Computed values

Within r2SCAN + harmonic transition-state theory, a N3≡Ga• dangling bond near the SiO2/Al0.25Ga0.75N polar-face interfaces (0.6 Å into the Al0.25Ga0.75N from interface 1, the metal face, (0001), of Al0.25Ga0.75N against SiO2, total charge 0, reaction: among the atoms of Ga-H + HF, a step that breaks Ga-H and F-H and forms Al-F and H-H) (remark: one path at one site in one model; a more direct path may be much lower; an end point may not be fully relaxed; only H's modes are counted; no tunnelling; not checked against measurements) is found to have a kinetic isotope effect on the reverse rate constant, kH/kD, at 125 °C of 1.8 and a kinetic isotope effect on the reverse rate constant, kH/kD, at 400 °C of 1.5.